Calculations on interstitial O in amorphous InGaZnO4 (cooled at 3 K/ps) (at a site where it rests at charge 0 as a peroxide ion, with O bonded to Ga at 2.06 Å, In at 2.37 Å, In at 2.44 Å, and O bonded to Ga at 1.86 Å, In at 2.44 Å) with hybrid DFT (HSE06) (remark: a learned potential made the glass; not checked against measurements, and a related check on crystals missed; the RPA puts such levels lower in energy; one site in one model; includes a lasting rearrangement of the glass) yield an E_CBM - E(2-/0) of 0.89 eV.

With HISS, we obtain for N_O in amorphous In-Ga oxide (In:Ga = 1:2) (O site originally coordinated by three Ga at 1.93, 1.95 and 1.97 Å and one In at 2.15 Å) (remark: a learned potential made the glass; not checked against measurements, and a related check on crystals missed; a single hole may be bound too weakly; one site in one model; may include the glass's own relaxation; includes a lasting rearrangement of the glass) an E_CBM - E(0/+) of 1.37 eV, an E_CBM - E(-/0) of 0.94 eV, an E(0/+) - E_VBM of 2.58 eV and an E(-/0) - E_VBM of 3.01 eV.

With HISS, we obtain for an interstitial O2 molecule in amorphous In-Ga-Zn oxide (In:Ga:Zn = 1:3:6) (site bordering a void, molecular O2 with S = 1 for q = 0, O–Zn bond length 2.32 Å, other O without metal bonds) (remark: a learned potential made the glass; not checked against measurements, and a related check on crystals missed; one site in one model) an E_CBM - E(-/0) of 1.71 eV.

Calculations on self-trapped holes (peroxide, charge state +2) in amorphous Ga-Zn-O (Ga:Zn = 1:2) (within a few Å of an O site at EV, initial d(O–Zn) = 1.81, 1.89, 1.89 Å) with hybrid DFT (HSE06) (remark: a learned potential made the glass; not checked against measurements, and a related check on crystals missed; one site in one model) yield an E_CBM - E(0/2+) of 2.02 eV and an E(0/2+) - E_VBM of 0.78 eV.

With HISS, we obtain for oxygen vacancy (V_O) in amorphous indium gallium zinc oxide with In:Ga:Zn = 5:1:3 (N = 168 atoms, sample 1) (remark: a learned potential made the glass; not checked against measurements; corrected for the glass's own relaxation) a trap depth below EC of the (+2/0) level, with the energetically preferred site taken for each charge of -0.13 eV.

Calculations on Cl_O in amorphous In-Zn oxide (In:Zn = 1:1) (parent site O, CN = 3: Zn (1.95 Å), In (2.05 Å), In (2.11 Å)) with HISS (remark: a learned potential made the glass; not checked against measurements; one site in one model; includes a lasting rearrangement of the glass) yield an E_CBM - E(-/+) of -0.93 eV.

With hybrid DFT (HSE06), we obtain for F on O's site in amorphous Ga2O3 (at an O site originally bonded to Ga at 1.82 Å, Ga at 1.84 Å, Ga at 1.89 Å) (remark: a learned potential made the glass; not checked against measurements; one site in one model; the ion has left its site, so it's more like an interstitial near a neutral vacancy) an E_CBM - E(-/+) of 0.01 eV.

With HISS, we obtain for a-InGaZnO (In:Ga:Zn = 1:1:2) with one O atom replaced by N (O site originally coordinated by three Zn at 1.96, 1.97 and 2.12 Å and one In at 2.17 Å) (remark: a learned potential made the glass; not checked against measurements, and a related check on crystals missed; a single hole may be bound too weakly; one site in one model) an E_CBM - E(0/+) of 2.38 eV, an E_CBM - E(-/0) of 1.03 eV, an E(0/+) - E_VBM of 0.95 eV and an E(-/0) - E_VBM of 2.30 eV.

With DD-PBE0, we obtain for the molecular O2 interstitial defect in amorphous InGaO (In/Ga = 2/1) (at a site beside a void where it rests at charge 0 as a triplet O2 molecule, with O bonded to In at 2.60 Å, and O bonded to In at 2.54 Å) (remark: a learned potential made the glass; not checked against measurements, and a related check on crystals missed; one site in one model; includes a lasting rearrangement of the glass) an E_CBM - E(2-/0) of 1.20 eV, an E_CBM - E(-/0) of 1.11 eV and an E_CBM - E(2-/-) of 1.29 eV.

Calculations on a-InGaZnO (In:Ga:Zn = 2:1:1) with one O atom replaced by N (parent site O, CN = 3: Ga (1.87 Å), In (2.10 Å), In (2.25 Å)) with HISS (remark: a learned potential made the glass; not checked against measurements, and a related check on crystals missed; a single hole may be bound too weakly; one site in one model) yield an E_CBM - E(0/+) of 1.03 eV, an E_CBM - E(-/0) of 0.89 eV, an E(0/+) - E_VBM of 2.24 eV and an E(-/0) - E_VBM of 2.37 eV.

With hybrid DFT (HSE06), we obtain for CH3 on N's site in free-standing monolayer h-BN (remark: the same atoms are lower as another defect; the conduction band edge is a weakly bound state; such values missed their lab check) an E_CBM - E(0/2+) of 6.42 eV and an E_CBM - E(2-/0) of -0.19 eV.